Calculations on an O atom (bonded to 3 In and 1 Ga; 3.12 Å from the defect) at an O vacancy holding one H (charge +1; as H on metal; the missing O was bonded to 2 In and 2 Zn; nearest metals Zn at 1.7 Å, Zn at 1.8 Å, In at 2.5 Å, In at 2.7 Å and Zn at 3.6 Å) in amorphous In-Ga-Zn oxide (In:Ga:Zn = 3:1:1) with r2SCAN (remark: such values missed their lab check; a learned potential made the glass) yield a NQCC C_Q for ¹⁷O of 4.40 MHz and an EFG asymmetry parameter η of 0.56.
Calculations on an O atom (bonded to 4 In at 2.10 to 2.29 Å) in amorphous In-Ga oxide (In:Ga = 1:2) (defect-free, quenched sample 5) with r²SCAN with semicore states (remark: such values missed their lab check; a learned potential made the glass) yield a NQCC C_Q for ¹⁷O of -3.09 MHz.
Calculations on an O atom (bonded to 3 In and 1 Zn; 3.86 Å from the defect) at an O vacancy holding two H (charge +2; as one H on metal and a hydroxyl; the missing O was bonded to 2 In, 1 Ga and 1 Zn; nearest metals In at 2.2 Å, Zn at 2.2 Å, In at 2.3 Å, Ga at 2.3 Å and In at 3.4 Å) in a-In–Ga–Zn–O with cation ratio In:Ga:Zn = 5:1:3 with r2SCAN (remark: such values missed their lab check; a learned potential made the glass) yield a NQCC C_Q for ¹⁷O of -2.85 MHz and an EFG asymmetry parameter η of 0.65.
Calculations on an O atom (bonded to 3 In and 1 Ga at 1.98 to 2.32 Å) in a-In–Ga–Zn–O with cation ratio In:Ga:Zn = 2:1:1 (defect-free, quenched sample 8) with LAK on r²SCAN geometries (remark: such values missed their lab check; a learned potential made the glass) yield a NQCC C_Q for ¹⁷O of 1.80 MHz.